DFT results

Al3Ga2InP6 [Cm]
functional: r2SCAN
formation energy per atom: -0.59 eV per atom

CoRh (11-20) surface [P-6m2], 5.2 Å film
functional: PBEsol
surface energy σ: 2.76 J m-2

NbTaO5 [P21/m]
functional: HSE06+D3(BJ)-ATM
calculated maximum bandgap in the neighbourhood of the Fermi energy: 3.663 eV
calculated energy of the lowest unoccupied state relative to the highest occupied state: 3.663 eV

wurtzite GaN [P63mc], Si substituting for Ga, 25% Si
functional: PBEsol
a: 3.165 Å
cell length c: 5.151 Å
average distance from the dopant site to its 4 nearest neighbors: 1.863 Å
lattice volume change on a per-atom basis: -1.636 %

MoWC [R3m]
functional: PET-OMat-S (machine-learned potential)
V/N: 12.5 A^3/atom

zinc-blende GaBi [F-43m], (110) surface, 9.0 Å film
functional: PBEsol
mean nearest-neighbour distance: 2.733 Å
separation of the film's two opposite outermost atomic planes: 7.353 Å
min. internuclear distance: 2.723 Å

Zn15P2S13 [P1], close pair
functional: PBE
closest separation of the P atom pair: 3.827 Å

InSbSTe2 [R3m]
functional: PET-OMat-S+D3(BJ) (machine-learned potential)
second-order elastic constant C44: 6.97 GPa

AlSb [F-43m]
functional: r2SCAN
isotropic aggregate V_P: 4.870 km/s
shear sound speed (polycrystalline): 2.789 km/s
θ_D from elastic constants: 298.9 K
lab value: longitudinal speed of sound = 4.91 km/s, transverse speed of sound = 2.84 km/s, Debye temperature = 295.4 K (zincblende, from elastic constants, referred to 0 K)

2H-carborundum [P63mc]
functional: HSE06@PBE
calculated minimum vertical band gap: 5.041 eV
lab value: SiC (3C, F-43m): smallest direct gap = 6.0 eV (298 K)

GaInSTe [Pmn21]
functional: PET-OMAD-S (machine-learned potential)
remark: without LO-TO splitting
highest phonon wavenumber at q = 0 (without LO–TO splitting): 290 1/cm

Al2TeSe [R3m]
functional: MACE-MPA-0+D3(BJ) (machine-learned potential)
formation energy per atom: -0.45 eV per atom